Relaxed structures from a DFT study of Sr on Mg's site in Mg3CdTe4 (P-43m)

They can include metastable forms and reference structures, such as a clean host or a free molecule. Learned potentials proposed many of the starting structures, and made any amorphous part.

A periodic cell (Cd6Mg17SrTe24), relaxed in r2SCAN+rVV10:
48
Lattice="6.4584 -6.4584 6.4584 6.4584 -6.4584 -6.4584 6.4584 12.9167 0" pbc="T T T"
Te 8.27 -4.994 -5.018
Te 11.263 4.829 -4.857
Te 11.264 -1.626 -4.843
Te 8.112 1.618 -4.85
Mg 9.754 -6.498 -3.247
Sr 6.457 -3.208 -3.208
Mg 12.906 -3.168 -3.232
Mg 9.765 0.072 -3.231
Mg 6.494 3.183 -3.232
Mg 12.886 3.264 -3.243
Mg 9.624 6.381 -3.233
Te 8.061 -8.059 -1.687
Te 11.269 -4.767 -1.678
Te 4.86 1.585 -1.68
Te 14.553 -1.626 -1.627
Te 11.317 1.687 -1.605
Te 8.071 4.767 -1.609
Te 11.08 7.895 -1.457
Te 8.323 -1.441 -1.443
Cd 12.923 -6.401 -0.081
Mg 3.298 3.217 -0.075
Mg 16.08 3.229 -0.079
Mg 16.145 -3.236 -0.02
Cd 12.922 0.002 0
Mg 9.689 3.225 0.03
Cd 6.464 6.45 -0.006
Mg 9.768 -3.221 0.078
Cd 6.471 0.05 0.066
Cd 12.91 6.388 0.061
Mg 9.621 9.662 0.068
Te 11.089 -7.912 1.426
Te 8.057 -4.79 1.612
Te 4.853 -1.674 1.617
Te 14.576 1.622 1.623
Te 11.347 -1.625 1.693
Te 8.094 1.678 1.697
Te 11.278 4.775 1.697
Te 8.043 8.072 1.689
Mg 9.617 -6.42 3.209
Mg 6.459 -3.23 3.241
Mg 9.689 -0.006 3.228
Mg 12.922 3.162 3.228
Mg 9.69 6.457 3.237
Te 4.825 -4.827 4.822
Te 8.104 -1.64 4.818
Te 11.279 1.612 4.83
Te 14.572 4.755 4.778
Cd 12.921 6.388 6.379

A periodic cell (Cd6Mg17SrTe24, charge +2), relaxed in r2SCAN+rVV10 with forces of up to 0.25 eV/Å left:
48
Lattice="6.4584 -6.4584 6.4584 6.4584 -6.4584 -6.4584 6.4584 12.9167 0" pbc="T T T"
Te 8.154 1.526 -4.786
Te 11.318 4.796 -4.821
Te 8.046 -4.229 -4.235
Mg 9.99 -0.088 -3.508
Mg 6.488 3.154 -3.26
Mg 9.677 6.482 -3.322
Mg 12.873 3.185 -3.164
Mg 9.611 -6.339 -3.137
Te 8.569 -2.231 -2.277
Sr 5.431 -1.806 -1.818
Te 8.169 4.752 -1.766
Te 11.569 -5.002 -1.727
Te 4.732 1.559 -1.669
Te 14.511 4.84 -1.671
Te 11.257 1.512 -1.637
Te 11.151 8.029 -1.603
Te 14.672 -1.629 -1.55
Cd 6.585 6.424 -0.198
Mg 9.945 -3.486 -0.116
Mg 9.744 3.238 -0.08
Cd 12.824 6.413 -0.056
Mg 16.175 -3.323 0.041
Cd 12.931 -0.058 0.002
Mg 16.089 3.261 -0.024
Cd 13.042 -6.597 0.052
Mg 3.222 3.225 0.112
Mg 9.452 9.421 0.065
Cd 6.016 0.659 0.669
Te 7.942 -4.651 1.417
Te 5.12 4.694 1.458
Te 11.163 -8.013 1.555
Te 11.295 -1.755 1.57
Te 4.644 -1.61 1.583
Te 14.54 1.624 1.568
Te 11.288 4.794 1.64
Te 8.301 1.641 1.706
Te 7.952 7.964 1.736
Mg 9.444 -6.332 2.916
Mg 6.445 -3.125 3.174
Mg 12.941 3.18 3.172
Mg 9.71 6.435 3.218
Mg 9.795 -0.144 3.269
Mg 6.652 3.269 3.292
Te 8.189 -8.103 4.754
Te 4.82 -4.735 4.757
Te 8.16 -1.74 4.827
Te 11.321 1.612 4.795
Cd 12.576 6.132 6.055

A periodic cell (Cd6Mg17SrTe24), relaxed in HSE06:
48
Lattice="6.4584 -6.4584 6.4584 6.4584 -6.4584 -6.4584 6.4584 12.9167 0" pbc="T T T"
Te 8.27 -4.994 -5.018
Te 11.263 4.829 -4.857
Te 11.264 -1.626 -4.843
Te 8.112 1.618 -4.85
Mg 9.754 -6.498 -3.247
Sr 6.457 -3.208 -3.208
Mg 12.906 -3.168 -3.232
Mg 9.765 0.072 -3.231
Mg 6.494 3.183 -3.232
Mg 12.886 3.264 -3.243
Mg 9.624 6.381 -3.233
Te 8.061 -8.059 -1.687
Te 11.269 -4.767 -1.678
Te 4.86 1.585 -1.68
Te 14.553 -1.626 -1.627
Te 11.317 1.687 -1.605
Te 8.071 4.767 -1.609
Te 11.08 7.895 -1.457
Te 8.323 -1.441 -1.443
Cd 12.923 -6.401 -0.081
Mg 3.298 3.217 -0.075
Mg 16.08 3.229 -0.079
Mg 16.145 -3.236 -0.02
Cd 12.922 0.002 0
Mg 9.689 3.225 0.03
Cd 6.464 6.45 -0.006
Mg 9.768 -3.221 0.078
Cd 6.471 0.05 0.066
Cd 12.91 6.388 0.061
Mg 9.621 9.662 0.068
Te 11.089 -7.912 1.426
Te 8.057 -4.79 1.612
Te 4.853 -1.674 1.617
Te 14.576 1.622 1.623
Te 11.347 -1.625 1.693
Te 8.094 1.678 1.697
Te 11.278 4.775 1.697
Te 8.043 8.072 1.689
Mg 9.617 -6.42 3.209
Mg 6.459 -3.23 3.241
Mg 9.689 -0.006 3.228
Mg 12.922 3.162 3.228
Mg 9.69 6.457 3.237
Te 4.825 -4.827 4.822
Te 8.104 -1.64 4.818
Te 11.279 1.612 4.83
Te 14.572 4.755 4.778
Cd 12.921 6.388 6.379

A periodic cell (Cd6Mg17SrTe24, charge +1, net moment 1 μB), relaxed in HSE06:
48
Lattice="6.4584 -6.4584 6.4584 6.4584 -6.4584 -6.4584 6.4584 12.9167 0" pbc="T T T"
Te 8.181 -4.946 -4.962
Te 11.25 4.812 -4.858
Mg 9.845 0.135 -3.353
Mg 9.682 -6.525 -3.276
Mg 12.879 3.251 -3.265
Mg 9.647 6.402 -3.251
Mg 12.89 -3.19 -3.244
Mg 6.507 3.182 -3.23
Sr 6.597 -3.022 -3.021
Te 11.251 -4.821 -1.717
Te 14.551 -1.657 -1.658
Te 4.818 1.584 -1.721
Te 14.508 4.818 -1.675
Te 11.323 1.668 -1.578
Te 8.077 4.779 -1.631
Te 11.12 7.939 -1.509
Te 8.549 -1.191 -1.212
Cd 12.897 -6.449 -0.094
Mg 3.242 3.183 -0.079
Mg 16.098 3.206 -0.072
Mg 16.145 -3.245 -0.033
Cd 12.978 -0.013 -0.007
Mg 9.681 3.248 0.018
Cd 6.463 6.442 -0.025
Cd 12.879 6.369 0.024
Mg 9.589 9.631 0.036
Mg 9.855 -3.329 0.133
Cd 6.321 0.108 0.114
Te 11.132 -7.975 1.464
Te 14.54 -4.854 1.582
Te 8.037 -4.808 1.583
Te 4.816 -1.703 1.606
Te 14.571 1.623 1.622
Te 4.8 4.792 1.578
Te 11.361 -1.613 1.685
Te 8.103 1.651 1.674
Te 11.269 4.776 1.686
Te 8.027 8.051 1.677
Mg 9.588 -6.463 3.175
Mg 6.449 -3.248 3.232
Mg 9.692 -0.025 3.244
Mg 12.918 3.168 3.226
Mg 9.686 6.456 3.228
Te 8.088 -1.656 4.799
Te 11.277 1.604 4.822
Te 14.546 4.776 4.794
Te 11.279 8.079 4.808
Cd 12.892 6.399 6.399

A periodic cell (Cd6Mg17SrTe24, charge +2), relaxed in HSE06:
48
Lattice="6.4584 -6.4584 6.4584 6.4584 -6.4584 -6.4584 6.4584 12.9167 0" pbc="T T T"
Te 8.156 1.521 -4.791
Te 11.309 4.794 -4.819
Te 8.091 -4.213 -4.221
Mg 9.983 -0.092 -3.501
Mg 6.494 3.146 -3.263
Mg 9.672 6.482 -3.315
Mg 12.871 3.186 -3.164
Mg 9.622 -6.347 -3.131
Te 8.566 -2.256 -2.299
Sr 5.414 -1.829 -1.848
Te 8.165 4.746 -1.764
Te 11.564 -4.989 -1.728
Te 4.74 1.551 -1.669
Te 14.508 4.841 -1.668
Te 14.673 -1.631 -1.55
Te 11.259 1.511 -1.641
Te 11.139 8.039 -1.595
Cd 6.584 6.419 -0.19
Mg 9.94 -3.48 -0.119
Mg 9.748 3.236 -0.083
Cd 12.819 6.42 -0.054
Cd 13.035 -6.588 0.048
Mg 16.177 -3.326 0.037
Cd 12.93 -0.061 0
Mg 16.088 3.262 -0.017
Mg 3.233 3.237 0.104
Mg 9.444 9.43 0.069
Cd 6.02 0.66 0.664
Te 7.942 -4.648 1.416
Te 5.118 4.697 1.469
Te 11.154 -7.996 1.56
Te 11.302 -1.761 1.573
Te 4.655 -1.609 1.572
Te 14.538 1.621 1.571
Te 11.291 4.787 1.641
Te 8.3 1.645 1.708
Te 7.952 7.965 1.74
Mg 9.439 -6.323 2.921
Mg 6.445 -3.126 3.173
Mg 12.941 3.18 3.176
Mg 9.712 6.431 3.218
Mg 9.8 -0.145 3.265
Mg 6.655 3.27 3.292
Te 8.189 -8.098 4.756
Te 4.816 -4.734 4.758
Te 8.158 -1.735 4.825
Te 11.324 1.609 4.795
Cd 12.567 6.13 6.058

A periodic cell (Cd6Mg17SrTe24), relaxed in DD-RSH-CAM:
48
Lattice="6.4584 -6.4584 6.4584 6.4584 -6.4584 -6.4584 6.4584 12.9167 0" pbc="T T T"
Te 8.285 -5.004 -5.031
Te 11.261 4.826 -4.852
Te 11.262 -1.627 -4.84
Te 8.117 1.62 -4.847
Mg 9.755 -6.497 -3.25
Sr 6.456 -3.212 -3.208
Mg 12.908 -3.17 -3.233
Mg 9.769 0.076 -3.229
Mg 6.494 3.184 -3.235
Mg 12.886 3.264 -3.242
Mg 9.618 6.378 -3.233
Te 8.062 -8.059 -1.692
Te 11.267 -4.767 -1.681
Te 4.859 1.587 -1.686
Te 14.553 -1.625 -1.628
Te 11.316 1.692 -1.606
Te 8.07 4.759 -1.609
Te 8.334 -1.429 -1.433
Te 11.063 7.882 -1.443
Cd 12.927 -6.397 -0.086
Mg 3.303 3.217 -0.079
Mg 16.074 3.228 -0.083
Mg 16.145 -3.235 -0.022
Cd 12.918 0.002 0
Mg 9.69 3.225 0.035
Cd 6.465 6.446 -0.005
Mg 9.77 -3.221 0.079
Cd 6.471 0.055 0.067
Cd 12.913 6.387 0.064
Mg 9.617 9.663 0.072
Te 11.079 -7.906 1.412
Te 8.061 -4.786 1.618
Te 4.852 -1.677 1.618
Te 14.575 1.622 1.622
Te 11.342 -1.627 1.696
Te 8.099 1.676 1.7
Te 11.278 4.776 1.7
Te 8.041 8.075 1.691
Mg 9.618 -6.419 3.207
Mg 6.457 -3.232 3.241
Mg 9.691 -0.006 3.233
Mg 12.926 3.165 3.229
Mg 9.687 6.457 3.236
Te 8.104 -1.645 4.815
Te 11.283 1.616 4.831
Te 14.576 4.759 4.778
Te 11.279 8.091 4.819
Cd 12.919 6.386 6.378

A periodic cell (Cd6Mg17SrTe24, charge +1, net moment 1 μB), relaxed in DD-RSH-CAM:
48
Lattice="6.4584 -6.4584 6.4584 6.4584 -6.4584 -6.4584 6.4584 12.9167 0" pbc="T T T"
Te 8.184 -4.941 -4.955
Te 11.246 4.807 -4.851
Mg 9.682 -6.525 -3.277
Mg 9.845 0.136 -3.35
Mg 12.88 3.252 -3.264
Mg 9.647 6.403 -3.252
Mg 12.89 -3.19 -3.245
Mg 6.506 3.182 -3.231
Sr 6.595 -3.023 -3.021
Te 11.246 -4.819 -1.723
Te 14.556 -1.66 -1.664
Te 4.813 1.587 -1.727
Te 14.513 4.816 -1.679
Te 11.32 1.675 -1.583
Te 8.083 4.776 -1.637
Te 11.115 7.941 -1.513
Te 8.551 -1.198 -1.217
Cd 12.898 -6.448 -0.095
Mg 3.242 3.182 -0.079
Mg 16.099 3.206 -0.072
Mg 16.145 -3.244 -0.032
Cd 12.978 -0.013 -0.008
Mg 9.682 3.249 0.018
Cd 6.463 6.442 -0.026
Cd 12.879 6.369 0.025
Mg 9.589 9.631 0.036
Mg 9.855 -3.33 0.133
Cd 6.321 0.108 0.112
Te 11.129 -7.979 1.467
Te 14.546 -4.851 1.587
Te 8.04 -4.804 1.589
Te 4.813 -1.708 1.609
Te 14.574 1.628 1.624
Te 4.793 4.789 1.583
Te 11.355 -1.616 1.689
Te 8.109 1.654 1.679
Te 11.265 4.771 1.693
Te 8.03 8.056 1.679
Mg 9.588 -6.464 3.174
Mg 6.447 -3.249 3.232
Mg 9.692 -0.025 3.247
Mg 12.919 3.169 3.226
Mg 9.686 6.457 3.227
Te 8.091 -1.662 4.795
Te 11.274 1.611 4.817
Te 14.551 4.774 4.79
Te 11.274 8.081 4.805
Cd 12.892 6.399 6.4

A periodic cell (Cd6Mg17SrTe24, charge +2), relaxed in DD-RSH-CAM:
48
Lattice="6.4584 -6.4584 6.4584 6.4584 -6.4584 -6.4584 6.4584 12.9167 0" pbc="T T T"
Te 8.161 1.524 -4.788
Te 11.305 4.789 -4.815
Te 8.109 -4.211 -4.219
Mg 9.98 -0.093 -3.498
Mg 6.496 3.144 -3.262
Mg 9.671 6.479 -3.315
Mg 12.871 3.187 -3.165
Mg 9.625 -6.354 -3.13
Te 8.558 -2.259 -2.302
Sr 5.406 -1.833 -1.853
Te 8.167 4.74 -1.766
Te 11.559 -4.982 -1.733
Te 4.74 1.549 -1.672
Te 14.512 4.835 -1.672
Te 14.678 -1.634 -1.553
Te 11.257 1.515 -1.646
Te 11.127 8.039 -1.594
Cd 6.584 6.418 -0.187
Mg 9.937 -3.476 -0.12
Mg 9.749 3.235 -0.082
Cd 12.82 6.421 -0.054
Cd 13.036 -6.587 0.046
Mg 16.178 -3.327 0.037
Cd 12.93 -0.061 0.001
Mg 16.089 3.26 -0.018
Mg 3.235 3.241 0.096
Mg 9.443 9.434 0.071
Cd 6.016 0.672 0.674
Te 7.948 -4.645 1.421
Te 5.114 4.692 1.475
Te 11.145 -7.994 1.559
Te 11.3 -1.767 1.577
Te 4.656 -1.612 1.568
Te 14.542 1.625 1.575
Te 11.287 4.784 1.644
Te 8.307 1.651 1.712
Te 7.956 7.97 1.744
Mg 9.438 -6.323 2.925
Mg 6.443 -3.128 3.171
Mg 12.941 3.179 3.175
Mg 9.71 6.431 3.216
Mg 9.802 -0.143 3.263
Mg 6.66 3.27 3.293
Te 8.19 -8.101 4.753
Te 4.812 -4.731 4.752
Te 8.161 -1.737 4.817
Te 11.32 1.611 4.792
Cd 12.57 6.136 6.064
